First-principles data

1. Ge (#227), ordered alloy with Mg substituting for 1 of 16 Ge atoms, charge-neutral Ge<sub>15</sub>Mg cell with F-43m symmetry, under [111] uniaxial tensile stress, remaining stresses zero: DFT (r2SCAN) distance between the Ge-Ge neighbours that the load stretches most (at 0% tensile strain) 2.493 Å, distance between the Ge-Ge neighbours that the load stretches most (at 1% tensile strain) 2.509 Å, distance between the Ge-Ge neighbours that the load stretches most (at 2.5% tensile strain) 2.533 Å, distance between the Ge-Ge neighbours that the load stretches most (at 5% tensile strain) 2.577 Å, distance between the Ge-Ge neighbours that the load stretches most (at 7.5% tensile strain) 2.631 Å, distance between the Ge-Ge neighbours that the load stretches most (at 10% tensile strain) 2.694 Å